MACE-MPA-0 (machine-learned potential) gives Hg<sub>4</sub>ZnS<sub>5</sub> (R3m) ((10-10) plane strained biaxially by -0.8%) an E<sub>strained</sub> − E<sub>unstrained</sub> of 0.763 meV/atom and an average in-plane stress (tensile positive) of -0.594 GPa.